Calculated properties

| crystal | case | functional | near-Fermi-level density of states (DOS, window half-width ≈ 0.4 eV) [states/eV per atom] |
|---|---|---|---|
| simple cubic silicon | relaxed from Pm-3m | rev-vdW-DF2 | 0.442 |